Simulation summary

Calculations on cubic Ba2SbTaO6 [Fm-3m] with DFT (LDA) yield an average volume per atom of 14.8 Å³ per atom.